Task: estimate the r2SCAN meta-GGA result for yttrium scandate (P3m1, #156) ((1+1) SL).
Answer: electron effective mass m* 0.96 mₑ

Q: What does PBE+D3(BJ) give for a 2D form of molybdenum diselenide?
A: The VBM depth below vacuum is 5.28 eV.

Q: What does r²SCAN+D3(BJ) give for a 2D form of ordered InSe0.5S0.5 (bilayer, 180° twist, S on top of In)?
A: The interlayer binding energy of the bilayer is 0.250 J/m².

Task: estimate the PBE+D3(BJ) result for a sheet of ScBiSe2Te (two layers, turned 180°, Te over Bi).
Answer: interlayer binding energy of the bilayer 0.392 J/m²